{"compound": "tetragonal Zr3Si", "space_group": "P4_2/n", "method": "r2SCAN", "magnetic moment [Bohr magnetons per atom]": 0.00}
{"compound": "monoclinic LiSiS2", "space_group": "P2/c", "method": "r2SCAN+rVV10", "mass density [g cm⁻³]": 1.94, "decomposition energy (negative if stable) [meV/atom]": 61, "atomization energy per atom [eV per atom]": 4.13}